Calculated properties

Calculations on cubic actinium magnesium cobalt oxide Ac2MgCoO6 (Fm-3m, cubic) with r2SCAN+U yield a maximum spin moment within an atomic sphere of 0.98 μ_B.

With r²SCAN, we obtain for Ag3ZnF6 (P21/c) a maximum spin moment within an atomic sphere of 0.51 μ_B and an altermagnetic stabilisation energy, min E_other − min E_AM of -5.0 meV per magnetic atom.

With r²SCAN, we obtain for tetragonal Cu3YBa2O6 (P4/mmm, tetragonal) a maximum spin moment within an atomic sphere of 0.50 μ_B. In the lab, Cu3YBa2O6 (P4/mmm) shows an ordered moment of 0.64 μB (for Cu, low temperature, neutron diffraction).

With r²SCAN, we obtain for tetragonal intermetallic Zr2FeRu (P4/mmm, tetragonal) a maximum spin moment within an atomic sphere of 1.66 μ_B.

Calculations on monoclinic Co2PoO3Cl2 (P2_1/m, monoclinic) with r2SCAN+U+rVV10 yield a maximum spin moment within an atomic sphere of 2.56 μ_B and an altermagnetic stabilisation energy, min E_other − min E_AM of -9.4 meV per magnetic atom.

Calculations on orthorhombic chromium carbide Cr2C (Pbcn, orthorhombic) with r²SCAN yield a maximum spin moment within an atomic sphere of 1.88 μ_B and an altermagnetic stabilisation energy, min E_other − min E_AM of -93 meV per magnetic atom.

With r2SCAN+rVV10, we obtain for orthorhombic C12H8Br2MnN4 (Pnnm, orthorhombic) a maximum spin moment within an atomic sphere of 4.22 μ_B and an altermagnetic stabilisation energy, min E_other − min E_AM of -5.2 meV per magnetic atom.

Calculations on tetragonal intermetallic ZrFePt6 (P4/mmm, tetragonal) with r²SCAN yield a maximum spin moment within an atomic sphere of 3.66 μ_B.

With r2SCAN+rVV10, we obtain for monoclinic thallium manganese neptunium telluride TlMnNpTe3 (P2_1/m, monoclinic) a maximum spin moment within an atomic sphere of 4.23 μ_B.

With r2SCAN+rVV10, we obtain for monoclinic palladium chromium telluride PdCrTe4 (C2/m, monoclinic) a maximum spin moment within an atomic sphere of 2.99 μ_B.

With r²SCAN, we obtain for orthorhombic intermetallic Nb2Co2In (Cmmm, orthorhombic) a maximum spin moment within an atomic sphere of 1.09 μ_B.

Calculations on rhombohedral rubidium sodium neptunium sulfide Rb3NaNp3S8 (R-3m, rhombohedral) with r2SCAN+rVV10 yield a maximum spin moment within an atomic sphere of 2.93 μ_B.

With r²SCAN, we obtain for rhombohedral sodium scandium chromium selenide Na4Sc3CrSe8 (R-3m, rhombohedral) a maximum spin moment within an atomic sphere of 2.99 μ_B.

Calculations on monoclinic zirconium manganese silicide Zr3Mn8Si (Cm, monoclinic) with r²SCAN yield a maximum spin moment within an atomic sphere of 3.19 μ_B.

Calculations on WFe6Al5 (Cmmm) with r²SCAN yield a maximum spin moment within an atomic sphere of 1.85 μ_B and an altermagnetic stabilisation energy, min E_other − min E_AM of -42 meV per magnetic atom.

Calculations on orthorhombic intermetallic MnRh3 (Cmmm, orthorhombic) with r²SCAN yield a maximum spin moment within an atomic sphere of 3.79 μ_B.

Calculations on cubic scandium manganese carbide ScMn3C (Pm-3m, cubic) with r²SCAN yield a maximum spin moment within an atomic sphere of 2.69 μ_B.

Calculations on monoclinic Co2Sr2Ge2C (C2/m, monoclinic) with r²SCAN yield a maximum spin moment within an atomic sphere of 0.68 μ_B.

Calculations on orthorhombic TiMnCaSrO6 (Pma2, orthorhombic) with r2SCAN+U yield a maximum spin moment within an atomic sphere of 2.53 μ_B and an altermagnetic stabilisation energy, min E_other − min E_AM of -0.2 meV per magnetic atom.

Calculations on orthorhombic sodium lithium gadolinium fluoride NaLiGd2F8 (Cmcm, orthorhombic) with r²SCAN yield a maximum spin moment within an atomic sphere of 6.85 μ_B and an altermagnetic stabilisation energy, min E_other − min E_AM of -0.2 meV per magnetic atom.

With r2SCAN+U+rVV10, we obtain for monoclinic Ni(HSeO3)2·4H2O (C2/c, monoclinic) a maximum spin moment within an atomic sphere of 1.72 μ_B.

With r²SCAN, we obtain for hexagonal V4GePN2 (P-6m2, hexagonal) a maximum spin moment within an atomic sphere of 0.98 μ_B and an altermagnetic stabilisation energy, min E_other − min E_AM of -22 meV per magnetic atom.

Calculations on YFe2GaC (Cmcm) with r²SCAN yield a maximum spin moment within an atomic sphere of 2.09 μ_B and an altermagnetic stabilisation energy, min E_other − min E_AM of -215 meV per magnetic atom.

Calculations on triclinic barium cobalt niobium oxide BaCoNb2O8 (P-1, triclinic) with r2SCAN+U yield a maximum spin moment within an atomic sphere of 0.91 μ_B.

With r²SCAN, we obtain for Cr3CoB3 (Cmcm) a maximum spin moment within an atomic sphere of 1.22 μ_B.

With r²SCAN, we obtain for La3FeAl3Ge2 (P-62m) a maximum spin moment within an atomic sphere of 2.53 μ_B.

Calculations on tetragonal intermetallic NiAu3 (I4/mmm, tetragonal) with r²SCAN yield a maximum spin moment within an atomic sphere of 0.55 μ_B.

With r2SCAN+U, we obtain for monoclinic potassium bismuth nickel oxide K3BiNi2O6 (C2/m, monoclinic) a maximum spin moment within an atomic sphere of 1.71 μ_B.

Calculations on orthorhombic lithium actinium platinum oxide LiAc4PtO8 (Cmmm, orthorhombic) with r²SCAN yield a maximum spin moment within an atomic sphere of 0.37 μ_B.

With r2SCAN+U, we obtain for trigonal silver nickel iron fluoride AgNiFeF6 (P-31c, trigonal) a maximum spin moment within an atomic sphere of 4.08 μ_B.

Calculations on BaAuF4 (I4/mcm) with r²SCAN yield a maximum spin moment within an atomic sphere of 0.58 μ_B and an altermagnetic stabilisation energy, min E_other − min E_AM of -2.7 meV per magnetic atom.

Calculations on VFeP (P21/m) with r²SCAN yield a maximum spin moment within an atomic sphere of 1.69 μ_B.